Calculations on a surface step running in the [011] direction on the (100) facet with aluminum termination of NiAl (Pm-3m, #221) (unreconstructed, one layer high, from the vicinal (2 -1 1) surface with terraces 4.0 Å wide, second lowest-energy edge termination in PBEsol at midway chemical potentials, whose least coordinated atom is Ni with 8 neighbours, with 1 fewer Al atom per period than the crystal and its terraces would have, for the Al atom with 12 neighbours within 2.98 Å) with DFT (PBEsol) yield a displacement u⊥ from the bulk lattice site (normal to the vicinal plane, positive outwards) of 0.11 Å and an average relative bond-length change Δd/d_bulk of 0.3 %.
Calculations on the close-packed B-type step (triangular microfacet) on the (111) surface of CoSi₂ (fluorite structure, unreconstructed, terrace ending in a whole Si-Co-Si layer, one layer high, from the vicinal (331) surface with terraces 7.6 Å wide, second lowest-energy edge termination in PBEsol at midway chemical potentials, whose least coordinated atom is Si with 4 neighbours, with 1 more Si atom per period than the crystal and its terraces would have, for the Co atom with 6 neighbours within 2.76 Å) with DFT (PBEsol) yield a displacement u⊥ from the bulk lattice site (normal to the vicinal plane, positive outwards) of 0.02 Å, an average relative bond-length change Δd/d_bulk of 0.1 % and an εd − EF (occupied states only) of -1.91 eV.
With DFT (PBEsol), we obtain for a kink in the [1-10]-oriented step on the (110) surface of Cu (Fm-3m, #225) (stepped and kinked (15 17 -3) surface, not reconstructed, inter-kink distance = 7.6 Å, terrace width = 9.5 Å, at the Cu site coordinated by 10 atoms within 3.03 Å) a displacement u⊥ from the bulk lattice site (normal to the vicinal plane, positive outwards) of 0.02 Å, an average relative bond-length change Δd/d_bulk of -0.4 % and an εd − EF (occupied states only) of -2.69 eV.